Calculated properties

MACE-MPA-0 (machine-learned potential) run on MgAl2GeO6 (space group R-3) finished: shear modulus (Hill average) = 84.87 GPa, Young's modulus (Hill average) = 211.4 GPa, elastic constant C11 = 390.7 GPa, elastic constant C12 = 123.8 GPa, elastic constant C13 = 36.69 GPa, elastic constant C33 = 186.2 GPa
r2SCAN+D3(BJ) run on C10H8N6 (space group P21), 1 GPa finished: electron effective mass = 5.29 m_e
PET-OMat-S (machine-learned potential) run on lutetium scandium copper silicide LuScCu2Si2 (space group P-6m2) finished: volume = 17 Å³/atom
r2SCAN run on ordered Ga0.2In0.8As0.2Sb0.8 (space group R3m), uniaxial strain ε = +1% along [0001] finished: density of states within about 0.2 eV of the Fermi level = 0.057 states/eV per atom, energy relative to the unstrained cell = 0.782 meV/atom, uniaxial stress, positive in tension = 0.788 GPa
PBEsol run on Ti-Fe-In compound TiFe4In (space group F-43m) (remark: doubtful) finished: density of states within about 0.2 eV of the Fermi level = 0.690 states/eV per atom, spin polarisation near the Fermi level = 6.95 %, shear modulus (Hill average) = 88.83 GPa, Young's modulus (Hill average) = 228.5 GPa, elastic constant C11 = 278.4 GPa, elastic constant C12 = 127.8 GPa
DD-r2SCANH run on 2H delafossite AgAlO2 finished: computed smallest direct gap = 4.566 eV, median energy of the optical transitions = 7.186 eV
GAM run on MnNi3S4 (space group P-43m) finished: density of states within about 0.2 eV of the Fermi level = 0.492 states/eV per atom, shear modulus (Hill average) = 33.09 GPa, Young's modulus (Hill average) = 84.53 GPa, elastic constant C11 = 127.0 GPa, elastic constant C12 = 31.39 GPa, elastic constant C44 = 25.76 GPa
r2SCAN run on MnFeRhGe (space group F-43m) finished: elastic Debye temperature = 402.5 K
r2SCAN run on MoTlOF2 (space group P4/mmm), P4/mmm site ordering finished: density of states within about 0.4 eV of the Fermi level = 0.450 states/eV per atom, spin polarisation near the Fermi level = -42.90 %, largest spin moment on one atom = 0.897 μB
LDA run on Kr (space group P63/mmc), uniaxial [1-100] strain of +2%, laterally clamped finished: lowest optical phonon at the zone centre (negative if imaginary) = 28.98 cm⁻¹
r2SCAN run on zirconium titanium germanide Zr2Ti3Ge4 (space group P21/c) finished: formation energy = -0.9 eV/atom
PET-MAD-S 1.6 (machine-learned potential) run on K5H4Br (space group R-3m) finished: volume = 25 Å³/atom
HSE06 run on Hf-Au-Ni compound HfAuNi4 (space group F-43m) finished: density of states within about 0.2 eV of the Fermi level = 0.362 states/eV per atom
r2SCAN run on Sr3Ca3HfO8 (space group C2/m) finished: electron effective mass = 0.68 m_e
N12 run on Bi3As5Te6 (space group Pm), +2% biaxial strain in the (001) plane, other dimensions held finished: energy relative to the unstrained cell = 5.436 meV/atom, mean in-plane stress, positive in tension = 1.518 GPa
PBEsol run on cerium iron germanide Ce2FeGe4 (space group Amm2) finished: density = 7.645 g/cm³, mean distance to the nearest neighbour = 2.564 Å, lattice constant a = 4.119 Å, lattice constant b = 4.167 Å, lattice constant c = 15.86 Å, mean distance from the Ce site to its first shell of neighbours = 3.131 Å